DFT results

V2Co3Pt4 in C2/m by r2SCAN meta-GGA -> magnetisation 0.40 T, spin polarisation at Fermi level -40 %
TlCeIn2Br6 in R3 by r2SCAN+U -> sizes of spin moments (with spin-orbit coupling, Ce) 1.00 μB, net spin moment (with spin-orbit coupling) 0.99 μB per formula unit
MgZrGaAl in Pmmm by r2SCAN meta-GGA -> absorption of a small sphere in water (400 to 700 nm) 12 μm²/μm³, absorption of a small sphere in water (700 to 1350 nm) 6.4 μm²/μm³
Y6Au5Zn in Cmmm by r2SCAN meta-GGA -> mean Bader basin volume (Y) 15.9 Å³, mean Bader basin volume (Au) 31.2 Å³, mean Bader basin volume (Zn) 24.4 Å³
HfPdAgZn in F-43m by r2SCAN meta-GGA -> states at the Fermi level 0.56 per eV per atom
Hf3Nb3Sn2 in R32 by r2SCAN meta-GGA -> electrons per atom (filled shells, Sn 5p) 2.9, band centre from the Fermi level (filled shells, Sn 5p) -3.22 eV
C11H12Cl2N2OS in P-1 by r2SCAN+SOC -> valence spin splitting 0.00 meV, valence spin splitting coefficient α 0.00 eV Å, conduction spin splitting 0.00 meV, conduction spin splitting coefficient α 0.00 eV Å
Mg2Pt3Zn2 in C2/m by r2SCAN meta-GGA -> nearest neighbours (Pt–Zn) 2.49 Å, nearest neighbours (Mg–Pt) 2.62 Å